Crystal & Space group & Theory & K_0 [GPa] \\
\hline
Zn3MoN4 & I-42m & HISS & 170 \\